Simulation summary

crystal & space group & case & functional & result & experimental value \\
\hline
PbGe2Br6 & - & neutral Br vacancy (next to 3 Ge) in a sheet, 27-atom cell & HSE06 & calculated max. energy gap near E_F 1.714 eV; largest on-site spin moment 0.195 μB & - \\
Mg₃MnN₃ & #143 & neutral Mn on the Mg site (Mn_{Mg}), 42 atoms per supercell & N12-SX & calculated max. energy gap near E_F 1.261 eV; calculated highest occupied to lowest unoccupied eigenvalue gap 1.261 eV; total magnetization of the cell 5 μB; largest on-site spin moment 3.916 μB & - \\
Hf₃ZrO₈ & #38 & neutral O vacancy (V_{O}) (site 1 of 6), 24 atoms per supercell & B1WC & calculated max. energy gap near E_F 3.055 eV; calculated highest occupied to lowest unoccupied eigenvalue gap 2.250 eV & - \\
HfSn₂SiO₈ & #71 & neutral Li at an interstitial site (Liᵢ), 24 atoms per supercell & LDA & calculated max. energy gap near E_F 1.843 eV; calculated highest occupied to lowest unoccupied eigenvalue gap 0.000 eV & - \\
Pb₄S₃Se & #166 & - & vdW-DF & calculated max. energy gap near E_F 0.637 eV; calculated highest occupied to lowest unoccupied eigenvalue gap 0.637 eV & - \\
ferroelectric LiNbO₃ & #161 & Ru atom occupying a Li lattice site (Ru_{Li}), with 12.5% ruthenium & HSE06 & calculated max. energy gap near E_F 2.676 eV; calculated highest occupied to lowest unoccupied eigenvalue gap 0.000 eV & undoped LiNbO3 (R3c): optical gap 3.72 eV (single crystal, nominally pure, congruent composition (Li-deficient), optical transmission edge) \\
BaLaNO & #26 & - & HSE06 & calculated max. energy gap near E_F 2.099 eV; calculated highest occupied to lowest unoccupied eigenvalue gap 2.099 eV & - \\
IrN2 & P21/c & Pt substituting for Ir, 1 in 12 & DD-RSH-CAM & calculated max. energy gap near E_F 0.657 eV; calculated highest occupied to lowest unoccupied eigenvalue gap 0.657 eV; total magnetization of the cell 1 μB; largest on-site spin moment 0.371 μB & - \\